Simulation summary

* alpha-quartz silicon dioxide, Ge atom occupying a Si lattice site next to a P atom occupying a Si lattice site (GeSi–PSi), defect charge +1, C1 point symmetry: PBEsol at r2SCAN's lattice mean P–O distance (defect P to 4 O neighbours) 1.542 angstrom